Simulation summary

Task: estimate the PBE result for Co3Li2O8Ta [R-3m] (+1% strain applied along the [0001] axis).
Answer: theoretical smallest direct gap 0.835 eV